Calculated properties

r2SCAN predicts that Pt3 S8 Ta2 in Pbam, orthorhombic has a polaron-renormalised hole mass of 1.5 m_e.
r2SCAN predicts that Mg4GeSi in P4/mmm has a polaron-renormalised hole mass of 0.39 m_e.
r2SCAN predicts that Y3Al5O12 garnet has a polaron-renormalised hole mass of 11 m_e.
r2SCAN gives Mg2 O8 Te3 in C2/c, monoclinic a polaron-renormalised hole mass of 5.8 m_e.
r2SCAN gives SrY2S4 in Pnma a polaron-renormalised hole mass of 1.8 m_e.
r2SCAN+rVV10 and r2SCAN gives Be1 Cd1 Te2 in Pmn2_1, orthorhombic a polaron-renormalised hole mass of 0.61 m_e.
r2SCAN+rVV10 and r2SCAN predicts that Mg1 Sb2 Sr2 in Cmc2_1, orthorhombic has a polaron-renormalised hole mass of 0.75 m_e.
r2SCAN+rVV10 and r2SCAN predicts that Re1 Te2 in P-1, triclinic has a polaron-renormalised hole mass of 0.65 m_e.
r2SCAN predicts that Ca1 P2 Sr1 Zn1 in Cmc2_1, orthorhombic has a polaron-renormalised hole mass of 0.58 m_e.
r2SCAN gives Ga1 O3 Y1 in C2/c, monoclinic a polaron-renormalised hole mass of 11 m_e.
r2SCAN+rVV10 and r2SCAN gives Ca4TeSe3 in P2/c a polaron-renormalised hole mass of 0.77 m_e.
r2SCAN+rVV10 and r2SCAN predicts that Cu2GaAlTe4 in I-4 has a polaron-renormalised hole mass of 0.47 m_e.
r2SCAN predicts that Al1 In1 O3 in P6_3/mmc, hexagonal has a polaron-renormalised hole mass of 4.6 m_e.
r2SCAN+rVV10 and r2SCAN predicts that Ge1 O6 Pd2 in C2/m, monoclinic has a polaron-renormalised hole mass of 3.9 m_e.
r2SCAN predicts that As4 Ga2 Si1 Zn1 in I-42m, tetragonal has a polaron-renormalised hole mass of 0.36 m_e.
r2SCAN+rVV10 and r2SCAN gives Bi1 Ca4 N1 Te1 in Cmcm, orthorhombic a polaron-renormalised hole mass of 0.44 m_e.
r2SCAN predicts that As3 Ge2 P1 Zn2 in C2, monoclinic has a polaron-renormalised hole mass of 0.28 m_e.
r2SCAN gives Ag2 S3 Si1 in Cmc2_1, orthorhombic a polaron-renormalised hole mass of 1.6 m_e.
r2SCAN predicts that Cu1 In1 Mo2 O8 in C2/c, monoclinic has a polaron-renormalised hole mass of 3.9 m_e.
r2SCAN+rVV10 and r2SCAN predicts that In2 Se3 Te1 Zn1 in P1, triclinic has a polaron-renormalised hole mass of 0.39 m_e.
r2SCAN+rVV10 and r2SCAN gives La1 Sc1 Se6 Y2 in R3, rhombohedral a polaron-renormalised hole mass of 0.95 m_e.
r2SCAN predicts that AlSiO3(OH) phase Egg has a polaron-renormalised hole mass of 9.5 m_e.
r2SCAN+rVV10 and r2SCAN gives ZnGaAlTe4 in I-4 a polaron-renormalised hole mass of 0.65 m_e.
r2SCAN+U+rVV10 and r2SCAN+U predicts that O1-NiO2 in P-3m1 has a polaron-renormalised hole mass of 3.1 m_e.